When the reaction CH3NH2* → CH3NH* + H* on Al-terminated Al3Ti(110) is calculated with rev-vdW-DF2 (remark: this method missed its lab check), the activation energy (Ea) relative to the adsorbed reactant state is 1.17 eV and the ETS − E(gas-phase reactant) is 0.13 eV.
We ran r²SCAN+rVV10 on a free-standing (100) film of 6 cation layers cut from monoclinic (P21/c) ZrO2 (with 1 NH3 taken up on each face per 28 Å² cell) (remark: not checked against measurements) and found that its specific surface energy (mean of both faces, relative to the crystal and free NH3 at 0 K) is 1.02 J/m², its relative energy ΔE taking the bulk m-phase (P21/c) and isolated NH₃ at 0 K as zero is 293.6 meV per cation and its reaction energy per NH₃ taken up by the bare film (negative if exothermic) is -1.610 eV.
We ran r²SCAN+rVV10 on originally adsorbate-free Ge(100) with buckled dimer rows in p(2×2) order, with 1.6 H nm⁻² added by adsorption (1.28 nm² cell) (remark: this method missed its lab check on level shifts) and found that its shift of the vacuum level from the unmodified surface, relative to the potential deep in the slab is -0.03 eV.
When the aqueous oxidation of the Si-Si bond of Si(GeH3)(SiH3)(OH)-SiH3 (a cluster model of SiGe) by peracetic acid (3 further explicit waters, etchant at 1 mol/L, an alternative to the lowest path found, multistep oxidation) is calculated with ωB97M-V/SMD//B3LYP-D4 (remark: this method missed its lab check), the overall free-energy barrier ΔG‡ (25 °C, largest climb from the reactants or any earlier minimum) is 94.0 kJ/mol.